DFT results

trigonal Au<sub>3</sub>InBi (space group P3m1) by DFT-HSE06 => density of states within about 0.2 eV of the Fermi level 0.292 states/eV per atom
wolframite indium tantalate (space group P2/c), uniaxial ε_[100] = -3%, ε<sub>⊥</sub> = 0 by DFT-PBEsol => static dielectric constant 17
Hf2Rh2Zn (space group Immm) by vdW-DF-C09 (remark: doubtful: it includes the strain energy of another functional's geometry) => formation energy -0.7 eV/atom
trigonal Ti<sub>3</sub>S<sub>4</sub>Te<sub>2</sub> (space group P3m1) by rev-vdW-DF2 => density of states within about 0.2 eV of the Fermi level 0.425 states/eV per atom
cubic Li<sub>2</sub>AgIn (space group F-43m) by DFT (LDA) => formation energy -0.3 eV/atom
Co6TiSi4 (space group P-6m2), at 4 GPa by DFT-r2SCAN => volume 11 Å³/atom
tetragonal YScIn<sub>2</sub>N<sub>4</sub> (space group I-4m2) by DFT-HSE06 => onset of strong absorption (10 per μm) 3.667 eV, reflectance at 589 nm 22.52 %, refractive index at 589 nm 2.806, extinction coefficient at 589 nm 0.000, refractive index at 193 nm 2.494, extinction coefficient at 193 nm 1.780
rhombohedral calcium nitride (space group R-3c) by PET-MAD-S 1.6 (machine-learned potential) => shear modulus (Hill average) 38.43 GPa, Young's modulus (Hill average) 98.49 GPa, elastic constant C11 131.3 GPa, elastic constant C12 60.07 GPa, elastic constant C13 43.96 GPa, elastic constant C33 119.8 GPa
tetragonal Ta<sub>4</sub>Re (space group I4/m) by DFT-r2SCAN => lattice constant a 7.360 Å, lattice constant c 3.194 Å, density 17.47 g/cm³, mean distance to the nearest neighbour 2.763 Å
Hf2ZrTi3Sn3 (space group Amm2) by DFT-PBEsol => volume 20 Å³/atom
trigonal ordered In<sub>0.75</sub>Ga<sub>0.25</sub>Se (space group P3m1) by r2SCAN+D3(BJ) => lattice constant a 3.951 Å, lattice constant c 16.72 Å, density 5.363 g/cm³, mean distance to the nearest neighbour 2.600 Å, shortest distance from Se to its first shell of neighbours 2.522 Å, longest distance from Se to its first shell of neighbours 2.628 Å
Mn2Fe2PtNi3 (space group I4mm) by DFT (LDA) (remark: doubtful: it includes the strain energy of another functional's geometry) => formation energy 0.0 eV/atom
trigonal SnAs<sub>4</sub>Se<sub>7</sub> (space group P-3m1), cell parameters taken from SnSb<sub>4</sub>Se<sub>7</sub> by rev-vdW-DF2 => mean distance to the nearest neighbour 2.799 Å, mean distance from the As site to its 6 nearest neighbours 2.823 Å
triclinic C<sub>14</sub>H<sub>22</sub>Cl<sub>2</sub>Cu<sub>2</sub>N<sub>4</sub>O<sub>2</sub> (space group P-1) by r2SCAN+D3(BJ) (remark: doubtful: two programs disagree under rVV10) => lattice constant a 4.160 Å
monoclinic silicon diselenide (space group P2<sub>1</sub>/c), cell parameters taken from SiS<sub>2</sub> by DFT-HSE06 => calculated band gap 2.5 eV; vs experiment: unstrained SiSe2 (phase not stated): band gap 2.4 eV
cubic LiRhNiGa (space group F-43m) by PET-OMat-S (machine-learned potential) => shear modulus (Hill average) 66.02 GPa, Young's modulus (Hill average) 170.9 GPa, elastic constant C11 197.8 GPa, elastic constant C12 108.9 GPa, elastic constant C44 86.07 GPa, Poisson's ratio (Hill average) 0.294